rutile TiO2, Ru_Ti, charge +1, spin 3/2, about D2h symmetry, nucleus: Ru with 6 O at 1.92 to 1.96 Å, part of the defect and with the most spin
functional: PBEsol on HSE06 geometries
remark: transition-metal guests' couplings missed their lab check; the orbital term is left out, and may be large
isotropic hyperfine coupling constant a_iso for ruthenium-101: 43.2 MHz
b(¹⁰¹Ru) [A∥ = a + 2b]: 1.35 MHz